BaMg2PNO8 (P3) by vdW-DF3-opt2 (remark: doubtful: the cell and its end members may not have kept one structure) -> mixing energy relative to BaMg2P2O8 and BaMg2N2O8 in the P-3 structure 15.90 meV per atom